Computed values

A gold interstitial in AlAs (aluminum arsenide) (at the energy minimum of the migration path) was studied in DFT (r2SCAN) (remark: a rival form or path lies close; not checked against measurements), where its lowest eigenvalue of the elastic dipole tensor in charge state +1, with the Fermi level at the VBM (positive for lattice expansion) equals 8.0 eV, its intermediate principal value of the elastic dipole tensor (positive = expansive) for charge state +1, Fermi level at the VBM equals 9.5 eV and its P_max(q = +1, EF = E_VBM), largest eigenvalue of the elastic dipole tensor (positive = expansion) equals 9.5 eV.
Ru on Si's site in 3C-SiC (F-43m) (3C polytype, charge +1, spin 1/2, about D2d symmetry, nucleus: Si with 4 C at 1.88 to 1.92 Å, 3.11 Å from the atom with the most spin, mean of 4 alike) was studied in PBEsol on HSE06 geometries (remark: the isotropic part lacks core polarization), where its ²⁹Si isotropic hyperfine coupling constant equals -32.6 MHz and its axial spin-dipolar term b of the ²⁹Si A-tensor (A∥ = a_iso + 2b) equals -4.31 MHz.